Formula  Case  Theory  Remark  Thermodynamic charge-state transition energy (0/-2) from the valence band top of SnO [eV]
regular Sn-Al bond with added 2 F near the interface of amorphous Al2O3 on SnO(001)  0.7 Å into the SnO from interface 1  HSE06+D3(BJ)  one site in one model; one charge is only metastable; this method missed its lab check  0.33